First-principles data

rVV10 run on monoclinic AlBrI2 in Cm finished: softest optical mode frequency at q = 0 (negative if unstable) = 36.64 cm^-1
SG4 run on rhombohedral PbPdF6 in R-3, +2% (0001) biaxial strain finished: one-third of the trace of the high-frequency dielectric tensor = 3.761, n_avg (long-wavelength limit, mean over directions) = 1.939
GGA-PBEsol run on tetragonal EuLaBa10 in I4/mmm finished: mean atomic volume = 53.6 Å³/atom
MACE-MPA-0 (machine-learned potential) run on triclinic ordered Sn0.2Ge0.7Si0.1 in P1 finished: vL (polycrystal) = 4.448 km s⁻¹, transverse elastic wave velocity in the polycrystal = 2.419 km s⁻¹, Debye temperature from elastic constants = 274.7 K
GGA-PBEsol run on Cs2AsOF5 in I4mm finished: formation enthalpy = -2.40 eV atom⁻¹
GGA-PBEsol run on ScZr3O in Pm-3m finished: bulk modulus K = 126 GPa
r²SCAN run on triclinic calcium pyrovanadate in P-1, +3% strain along [010], no Poisson relaxation finished: softest optical mode frequency at q = 0 (negative if unstable) = 68.90 cm^-1, one-third of the trace of the high-frequency dielectric tensor = 3.717, n_avg (long-wavelength limit, mean over directions) = 1.928
PET-OMAD-S (machine-learned potential) run on trigonal TiTa2Si2C5 in P3m1, under biaxial strain of -4.5% in the (11-20) plane, other dimensions fixed (remark: without LO-TO splitting) finished: highest-frequency Γ mode without LO–TO splitting = 895 cm^-1
LDA run on orthorhombic VRuHfN3 in Imm2, keeping the HfTiVN3 lattice finished: magnetization M = 0.16 Bohr magnetons per atom
HSE06 run on trigonal Bi2TiZr3Sb2 in P3m1 finished: C33 = 144.4 GPa, C44 = 91.97 GPa, VRH Poisson's ratio = 0.289, vL (polycrystal) = 4.378 km s⁻¹, transverse elastic wave velocity in the polycrystal = 2.386 km s⁻¹, Debye temperature from elastic constants = 272.9 K
r²SCAN run on monoclinic MoMgS4 in P2/c (remark: without LO-TO splitting) finished: highest-frequency Γ mode without LO–TO splitting = 446 cm^-1
MACE-MPA-0 (machine-learned potential) run on epsilon-SnAg3 in Pmmn, under biaxial strain of +2% in the (001) plane, other dimensions fixed (remark: without LO-TO splitting) finished: highest-frequency Γ mode without LO–TO splitting = 116 cm^-1
GGA-PBEsol run on rhombohedral ordered GaAs0.8Sb0.2 in R3m finished: mean atomic volume = 23.8 Å³/atom
HSE06 run on hexagonal AgYAs in P6_3/mmc finished: Debye temperature from elastic constants = 251.0 K
GGA-PBEsol run on Al5PSb4 in R3m finished: arithmetic mean of the Voigt and Reuss shear moduli = 30.67 GPa, E_VRH = 78.15 GPa, C11 = 102.7 GPa, C12 = 36.39 GPa, C13 = 31.90 GPa
DD-RSH-CAM run on monoclinic Cu2B2S3Se in C2, -1% (001) biaxial strain finished: calculated direct gap Eg,dir = 2.880 eV
r²SCAN run on rhombohedral GaCoBa2 in R3m finished: average DOS within approximately ±0.2 eV of the Fermi level = 1.192 states/eV per atom
rVV10 run on monoclinic GaInSSe in Cm finished: cell parameter a = 16.33 angstrom, b = 3.871 angstrom, c-axis lattice parameter = 6.744 angstrom, density ρ = 4.651 g/cm³, average nearest-neighbor distance = 2.482 angstrom, lattice angle β of the conventional cell = 97.96 °
GGA-PBEsol run on Al2TaC3 in P-3m1, -2% biaxial strain in the (10-10) plane (remark: without LO-TO splitting) finished: highest-frequency Γ mode without LO–TO splitting = 689 cm^-1
PET-OMat-S (machine-learned potential) run on AgAu2PSe4 in I222, at 1.5 GPa (remark: without LO-TO splitting) finished: highest-frequency Γ mode without LO–TO splitting = 405 cm^-1
r²SCAN run on monoclinic Y4GaInAs6 in Cm finished: density ρ = 4.783 g/cm³, average nearest-neighbor distance = 2.658 angstrom, cell parameter a = 14.60 angstrom, b = 4.519 angstrom, c-axis lattice parameter = 10.42 angstrom, lattice angle β of the conventional cell = 90.59 °
PBEsol+DMFT run on Ni5Au in P4/mmm finished: maximum PM-phase persistent d-shell moment = 0.378 μ_B, highest instantaneous on-site magnetic moment of the d electrons = 1.041 μ_B, quasi-particle mass in units of the bare band mass = 2.525
GGA-PBEsol run on Li8Al in I4/mmm finished: mean atomic volume = 18.4 Å³/atom
GGA-PBEsol run on orthorhombic RuV5 in Cmmm, -0.75% (100) biaxial strain finished: mean atomic volume = 12.8 Å³/atom